DFT results

compound  symmetry  system  functional  surface energy [J/m²]
Pb2TiSnO6  Amm2  (010) surface, 16.0 Å film  PBE  0.52